DFT results

Calculations on tetragonal GaAl2YN4 (I4/mmm) with DFT-PBEsol yield a reciprocal of the direction-averaged inverse hole effective mass of 0.431 m_e.
With DFT (r2SCAN), we obtain for monoclinic Sn3Ge3N8 (C2) (+1% [100] uniaxial strain, lateral dimensions fixed) (remark: doubtful) a reciprocal of the direction-averaged inverse hole effective mass of 1.553 m_e.